Calculated properties

an m-Hf$_{0.5}$Zr$_{0.5}$O$_{2}$ (111) slab in vacuum (P21/c, 6 cation layers) (Hf and Zr in alternate planes, bare, doped with 2 Gd for Hf and 1 O vacancy per 49 Å² cell, dopants in the middle layers) was studied in PBEsol on r2SCAN+rVV10 geometries (remark: not checked against measurements), where its solution energy relative to bixbyite Gd$_{2}$O$_{3}$ and monoclinic HfO$_{2}$ equals 0.632 eV per Gd and its magnitude of the change in the vacuum-level step ΔE$_{vac}$ due to doping equals 0.23 eV.